Simulation summary

Within DFT-LDA, monoclinic YWO4 [C2/c] is found to have a calculated band gap of 0.00 eV.

a tetragonal SrMnSi(100) slab [P4/nmm] (d_slab = 5.9 Å) was studied in DFT (PBEsol), where its net magnetic moment equals 0.61 μB per atom.

Within DFT (r2SCAN), an orthorhombic CaLa5Au6(001) slab [Immm] (d_slab = 15.7 Å) is found to have a work function of 2.75 eV.

Within SevenNet-0 (machine-learned potential), a tetragonal Ba2Y2Ge2O(100) slab [I4/mmm] (d_slab = 11.6 Å) is found to have a surface energy of 0.62 J/m².

AgAu3GeSb3 [Pm-3m] was studied in rMS-RPBEl, where its calculated band gap equals 0.00 eV.

ZrTi2N [Cmmm] was studied in DFT (PBEsol), where its density of states within about 0.4 eV of the Fermi level equals 0.599 states/eV per atom.

Within hybrid DFT (HSE06), trigonal SrOs2O6 [P-31m] (remark: doubtful) is found to have a calculated band gap of 0.26 eV.

Y3LuAs2SbBi [Pm] was studied in BEEF-vdW, where its calculated band gap equals 0.00 eV.

Within DFT (PBEsol), the (100) surface of RuCoNi [I4mm] (10.2 Å film) is found to have a work function of 4.67 eV.

Within hybrid DFT (HSE06), neutral In on the Se site (3-fold site) in tetragonal In5Se8 [I-4m2] (supercell of 26 atoms) is found to have a density of states within about 0.4 eV of the Fermi level of 0.153 states/eV per atom.

A Sb atom occupying a Ge lattice site in orthorhombic Si4C3Ge [Amm2] (site fraction 1/4) was studied in MS2, where its density of states within about 0.4 eV of the Fermi level equals 0.091 states/eV per atom.

a monoclinic LaSc2Rh9(100) slab [C2/m] (d_slab = 8.4 Å) was studied in vdW-DF3-opt2 (remark: doubtful: it includes the strain energy of another functional's geometry), where its surface energy equals 2.07 J/m².

Pd6MnCoPt2Ni14 [Fmm2] was studied in DFT (PBEsol), where its net magnetic moment equals 0.71 μB per atom.

The (11-20) surface of SrAgCu [P-6m2] (6.7 Å film) was studied in DFT (PBEsol) (remark: doubtful), where its work function equals 3.33 eV.

A (001) film of Ir2O2F3 (ca. 11 Å thick, in the ordered crystal's own setting, outermost F sites occupied by Cl) was studied in DFT (PBEsol) (remark: doubtful: the cells may be in different spin or electronic states, so their differences needn't come from the stated change), where its density of states within about 0.2 eV of the Fermi level equals 0.493 states/eV per atom.

A neutral native P interstitial in trigonal In2Ga2PSb3 [P3m1] (32 atoms per supercell, pure elements as reference) was studied in r²SCAN+rVV10 (remark: doubtful), where its formation energy equals 2.27 eV.